{"formula": "tetragonal Rb5PdO2Te(100)", "sg": "#123", "xc": "r2SCAN+rVV10", "γ_surf [J/m²]": 0.32}
{"formula": "clinopyroxene-type LiVO3(110)", "xc": "r2SCAN+rVV10", "γ_surf [J/m²]": 0.50}
{"formula": "monoclinic calcium zinc arsenide Ca2ZnAs2(10-1)", "sg": "#6", "xc": "r2SCAN", "remark": "may be polar", "γ_surf [J/m²]": 0.88}
{"formula": "orthorhombic CaB2C14(010)", "sg": "#42", "xc": "r2SCAN", "remark": "may be polar", "γ_surf [J/m²]": 0.62}
{"formula": "monoclinic platinum tin oxide Pt2SnO6(10-1)", "sg": "#6", "xc": "r2SCAN", "remark": "may be polar", "γ_surf [J/m²]": 0.77}
{"formula": "WAlC2", "sg": "P63/mmc", "case": "(10-12) surface", "xc": "r2SCAN", "γ_surf [J/m²]": 1.47}
{"formula": "trigonal Sc4TiGe2Nb2N10(0001)", "sg": "#164", "xc": "r2SCAN", "γ_surf [J/m²]": 0.08}
{"formula": "trigonal cesium gold bromide Cs2Au3Br(11-22)", "sg": "#164", "xc": "r2SCAN+rVV10", "γ_surf [J/m²]": 0.49}
{"formula": "scheelite-type PbWO4(112)", "sg": "#88", "xc": "r2SCAN", "γ_surf [J/m²]": 0.39}
{"formula": "TbReCo", "sg": "P3m1", "case": "(10-10) surface", "xc": "r2SCAN", "γ_surf [J/m²]": 1.76}
{"formula": "tetragonal Mn3Ni2Zn intermetallic", "sg": "#123", "case": "(103) face", "xc": "r2SCAN", "γ_surf [J/m²]": 1.74}
{"formula": "trigonal lanthanum titanium oxide La14Ti12O45(10-11)", "sg": "#147", "xc": "r2SCAN", "γ_surf [J/m²]": 1.22}
{"formula": "orthorhombic Ba6Ag2Zn intermetallic", "sg": "#69", "case": "(153) face", "xc": "r2SCAN+rVV10", "γ_surf [J/m²]": 0.51}
{"formula": "trigonal gallium aluminum arsenide Ga2AlAs3(11-20)", "sg": "#156", "xc": "r2SCAN", "γ_surf [J/m²]": 0.76}
{"formula": "rhombohedral Y4NiRh3BiTe3(11-20)", "sg": "#160", "case": "spin-paired calculation", "xc": "r2SCAN+rVV10", "remark": "may be polar", "γ_surf [J/m²]": 1.24}
{"formula": "monoclinic sodium barium molybdenum oxide Na2BaMo2O8(100)", "sg": "#15", "xc": "r2SCAN", "γ_surf [J/m²]": 0.28}
{"formula": "hexagonal zinc titanium nitride ZnTi3N2(10-12)", "sg": "#194", "xc": "r2SCAN", "γ_surf [J/m²]": 1.98}
{"formula": "tetragonal silver zinc titanium selenide Ag2ZnTiSe4(101)", "sg": "#121", "xc": "r2SCAN", "remark": "perhaps lowered by a distortion", "γ_surf [J/m²]": 0.26}
{"formula": "tetragonal copper indium telluride CuIn5Te8(110)", "sg": "#119", "xc": "r2SCAN+rVV10", "γ_surf [J/m²]": 0.56}
{"formula": "tetragonal YOF(201)", "xc": "r2SCAN", "γ_surf [J/m²]": 0.97}
{"formula": "CaV2O6", "sg": "C2/m", "case": "(100) surface", "xc": "r2SCAN", "γ_surf [J/m²]": 0.64}
{"formula": "tetragonal sodium palladium oxide Na4Pd2O(103)", "sg": "#139", "xc": "r2SCAN", "γ_surf [J/m²]": 0.50}
{"formula": "MgCd7Te8", "sg": "F-43m", "case": "(331) surface", "xc": "r2SCAN+rVV10", "γ_surf [J/m²]": 0.48}
{"formula": "Fe2Al3Ti5N10", "sg": "P3m1", "case": "(0001) surface", "xc": "r2SCAN", "γ_surf [J/m²]": 1.49}
{"formula": "hexagonal Ta2CP(10-12)", "sg": "#194", "xc": "r2SCAN", "γ_surf [J/m²]": 2.22}
{"formula": "rhombohedral V2Mo6MnFe intermetallic", "sg": "#160", "case": "(0001) face", "xc": "r2SCAN", "γ_surf [J/m²]": 2.77}
{"formula": "monoclinic yttrium molybdenum oxide Y2Mo3O12(021)", "sg": "#15", "xc": "r2SCAN", "remark": "perhaps lowered by a distortion", "γ_surf [J/m²]": 0.58}
{"formula": "Co3RhSn3Ge3Te6", "sg": "R-3", "case": "(21-31) surface, no spin", "xc": "r2SCAN", "remark": "may be polar", "γ_surf [J/m²]": 0.82}
{"formula": "tetragonal InSb3O6(110)", "sg": "#121", "xc": "r2SCAN+rVV10", "remark": "perhaps lowered by a distortion", "γ_surf [J/m²]": 0.76}
{"formula": "KZnN", "sg": "P63/mmc", "case": "(11-22) surface", "xc": "r2SCAN", "remark": "may be polar", "γ_surf [J/m²]": 0.42}
{"formula": "rhombohedral aluminum hafnium nitride AlHf6N4(01-18)", "sg": "#166", "xc": "PBEsol", "γ_surf [J/m²]": 1.92}
{"formula": "tetragonal Pd6ZnBi intermetallic", "sg": "#123", "case": "(113) face", "xc": "r2SCAN", "γ_surf [J/m²]": 1.23}